Calculated properties

compound	space group	system	method	result
Ga1 N1 O2 Zn2	No. 36	interstitial sulfur	the study of a defect (r2SCAN, against HSE06's band edges)	defect's formation energy in mid-gap, under the growth that favours it 5.67 eV; interstitial's formation energy in mid-gap, from its element 3.71 eV
Sc2O3	R-3c	interstitial Na	the study of a defect (r2SCAN, against HSE06's band edges, with one trapped carrier's self-interaction removed)	defect's formation energy in mid-gap, under the growth that favours it 0.54 eV; interstitial's formation energy in mid-gap, from its element 0.54 eV
hexagonal La2O3	P-3m1	interstitial Li	the study of a defect (r2SCAN, against HSE06's band edges)	defect's formation energy in mid-gap, under the growth that favours it -0.09 eV; interstitial's formation energy in mid-gap, from its element -0.09 eV
N-niobium(V) oxide	-	interstitial magnesium	the study of a defect (r2SCAN, against HSE06's band edges)	defect's formation energy in mid-gap, under the growth that favours it -2.27 eV; interstitial's formation energy in mid-gap, from its element -6.00 eV
ordered Hf0.5Ti0.5O2	No. 18	interstitial zinc	the study of a defect (r2SCAN, against HSE06's band edges, with one trapped carrier's self-interaction removed)	defect's formation energy in mid-gap, under the growth that favours it -1.12 eV; interstitial's formation energy in mid-gap, from its element -1.12 eV
ordered In0.5Al0.5P	No. 115	substitutional palladium on the indium site	the study of a defect (r2SCAN, against HSE06's band edges)	defect's formation energy in mid-gap, under the growth that favours it 2.21 eV
Ca2 Mg1 O3	No. 164	calcium vacancy defect	the study of a defect (r2SCAN, against HSE06's band edges, with one trapped carrier's self-interaction removed)	defect's formation energy in mid-gap, under the growth that favours it -0.18 eV
tellurium disulfide	No. 166	interstitial sodium	the study of a defect (r2SCAN+rVV10, against HSE06's band edges)	defect's formation energy in mid-gap, under the growth that favours it -0.41 eV; interstitial's formation energy in mid-gap, from its element -2.87 eV
bismuth oxyselenide	No. 139	selenium vacancy defect	the study of a defect (r2SCAN, against HSE06's band edges)	defect's formation energy in mid-gap, under the growth that favours it -0.27 eV
Cu2 Se2 Sn1 Te2 Zn1	No. 5	interstitial silver	the study of a defect (r2SCAN+rVV10, against HSE06's band edges)	defect's formation energy in mid-gap, under the growth that favours it 1.07 eV; interstitial's formation energy in mid-gap, from its element 1.04 eV
ordered Mg0.25Cd0.75Te	No. 215	substitutional copper on the cadmium site	the study of a defect (r2SCAN+rVV10, against HSE06's band edges, with one trapped carrier's self-interaction removed)	defect's formation energy in mid-gap, under the growth that favours it 0.36 eV
Sr5Sb2O2	Ima2	As on O's site	the study of a defect (r2SCAN+rVV10, against HSE06's band edges, with one trapped carrier's self-interaction removed)	defect's formation energy in mid-gap, under the growth that favours it 0.58 eV; defect's formation energy in mid-gap on its cheapest site, under the growth that favours it 0.58 eV